1. CaCu2MgSb2 [P-3m1]: HSE (remark: doubtful: it includes the strain energy of another functional's geometry) E_form -0.55 eV/atom
2. Sn5Pb2Si3 [Imm2]: MACE-MPA-0 (machine-learned potential) (remark: doubtful: it relaxed to a cell whose proportions differ from the given one's by over 8%) E_form 0.17 eV/atom
3. Ag2Ba [P6/mmm]: WC E_form -0.25 eV/atom
4. Pt8Al [I4/mmm]: r²SCAN E_form -0.34 eV/atom